Simulation summary

r²SCAN predicts that L12 Mn3Pt [Pm-3m] (+1.2% uniaxial strain along [110]) (remark: doubtful: the cells may differ in a second way, such as a distortion that only some of them made, so their differences needn't come from the stated change; without LO-TO splitting) has a highest Γ-point phonon frequency of 278 1/cm.